{"formula": "2H-SiC", "sg": "P63mc", "xc": "r²SCAN shifted to the HSE06 gap", "refractive index at long wavelengths": 2.50, "electronic permittivity": 6.23, "refractive index at 589 nm": 2.56, "birefringence at long wavelengths": 0.057, "birefringence at 589 nm": 0.065, "Abbe number": 32, "experimental value": "refractive index 2.6686 (2H, at 500 nm), electronic permittivity 6.51 (2H, in the basal plane); SiC (hexagonal (synthetic moissanite), P63mc): size of the birefringence 0.043 (single crystal, at 589 nm)"}
{"formula": "Li3Np2S6Ti", "sg": "C2/m", "xc": "r²SCAN shifted to the HSE06 gap", "refractive index at long wavelengths": 3.05, "electronic permittivity": 9.33, "refractive index at 589 nm": 2.03, "birefringence at long wavelengths": 1.330, "birefringence at 589 nm": 1.633, "onset of direct absorption at 1 per μm [eV]": 1.28}
{"formula": "HgMnO6Po", "sg": "P312", "xc": "r²SCAN shifted to the HSE06 gap", "refractive index at long wavelengths": 2.55, "electronic permittivity": 6.48, "refractive index at 589 nm": 2.87, "birefringence at long wavelengths": 0.222, "birefringence at 589 nm": 0.304, "onset of direct absorption at 1 per μm [eV]": 2.26}
{"formula": "BaCu2ZrS4", "sg": "I222", "xc": "r²SCAN shifted to the HSE06 gap", "refractive index at long wavelengths": 2.47, "electronic permittivity": 6.09, "refractive index at 589 nm": 2.71, "birefringence at long wavelengths": 0.084, "birefringence at 589 nm": 0.125, "onset of direct absorption at 1 per μm [eV]": 2.35}
{"formula": "CoF6K2Li", "sg": "Immm", "xc": "r²SCAN+U shifted to the HSE06 gap", "refractive index at long wavelengths": 1.52, "electronic permittivity": 2.30, "refractive index at 589 nm": 1.53, "Abbe number": 38, "onset of direct absorption at 1 per μm [eV]": 4.28, "calculated onset above band gap [eV]": 0.25}
{"formula": "CuAlW2O8", "sg": "P2/c", "xc": "r²SCAN shifted to the HSE06 gap", "refractive index at long wavelengths": 2.70, "electronic permittivity": 7.30, "refractive index at 589 nm": 3.93, "birefringence at long wavelengths": 0.324, "birefringence at 589 nm": 0.792, "onset of direct absorption at 1 per μm [eV]": 1.99}
{"formula": "pyrochlore O7Sn2Tb2", "xc": "r²SCAN shifted to the HSE06 gap", "remark": "4f levels left out", "refractive index at long wavelengths": 1.95, "electronic permittivity": 3.79, "refractive index at 589 nm": 1.98, "Abbe number": 43, "onset of direct absorption at 1 per μm [eV]": 5.14, "calculated onset above band gap [eV]": 0.60}
{"formula": "GdMnCl6", "sg": "C2", "xc": "r²SCAN+U+rVV10 shifted to the HSE06 gap", "refractive index at long wavelengths": 1.94, "electronic permittivity": 3.78, "refractive index at 589 nm": 1.99, "birefringence at long wavelengths": 0.125, "birefringence at 589 nm": 0.311, "onset of direct absorption at 1 per μm [eV]": 1.63}
{"formula": "Nd(NO3)(SO4)·3H2O", "sg": "P21/m", "xc": "r²SCAN+rVV10 shifted to the HSE06 gap", "refractive index at long wavelengths": 1.62, "electronic permittivity": 2.63, "refractive index at 589 nm": 1.64, "birefringence at long wavelengths": 0.125, "birefringence at 589 nm": 0.135, "Abbe number": 57}
{"formula": "C6H12MnN8O4", "sg": "P-1", "xc": "r²SCAN+rVV10 shifted to the HSE06 gap", "refractive index at long wavelengths": 1.92, "electronic permittivity": 3.68, "refractive index at 589 nm": 2.34, "birefringence at long wavelengths": 0.505, "birefringence at 589 nm": 1.355, "onset of direct absorption at 1 per μm [eV]": 2.20}
{"formula": "Ag3Ge3P6Sn2", "sg": "I-43m", "xc": "r²SCAN shifted to the HSE06 gap", "refractive index at long wavelengths": 4.38, "electronic permittivity": 19.2, "refractive index at 589 nm": 4.44, "onset of direct absorption at 1 per μm [eV]": 0.53, "calculated onset above band gap [eV]": 0.03, "onset of direct absorption at 10 per μm [eV]": 1.13}
{"formula": "BaBr4Pt", "sg": "I-4m2", "xc": "r²SCAN+rVV10 shifted to the HSE06 gap", "refractive index at long wavelengths": 1.90, "electronic permittivity": 3.61, "refractive index at 589 nm": 1.95, "birefringence at long wavelengths": 0.237, "birefringence at 589 nm": 0.270, "Abbe number": 22}
{"formula": "Br6CaNpRb", "sg": "P-31c", "xc": "r²SCAN+rVV10 shifted to the HSE06 gap", "refractive index at long wavelengths": 1.68, "electronic permittivity": 2.84, "refractive index at 589 nm": 1.71, "birefringence at long wavelengths": 0.023, "birefringence at 589 nm": 0.027, "Abbe number": 38}
{"formula": "O6PbTeV", "sg": "P-31c", "xc": "r²SCAN shifted to the HSE06 gap", "refractive index at long wavelengths": 2.11, "electronic permittivity": 4.47, "refractive index at 589 nm": 2.19, "birefringence at long wavelengths": 0.062, "birefringence at 589 nm": 0.086, "Abbe number": 16}
{"formula": "Rb3Ho(PO4)2", "sg": "P-3m1", "xc": "r²SCAN shifted to the HSE06 gap", "refractive index at long wavelengths": 1.62, "electronic permittivity": 2.62, "refractive index at 589 nm": 1.63, "birefringence at long wavelengths": 0.010, "birefringence at 589 nm": 0.011, "Abbe number": 69}
{"formula": "Fr2NaBi", "sg": "P63/mmc", "xc": "r²SCAN+rVV10 shifted to the HSE06 gap", "refractive index at long wavelengths": 3.00, "electronic permittivity": 9.01, "refractive index at 589 nm": 2.55, "birefringence at long wavelengths": 0.216, "birefringence at 589 nm": 0.431, "onset of direct absorption at 1 per μm [eV]": 0.58}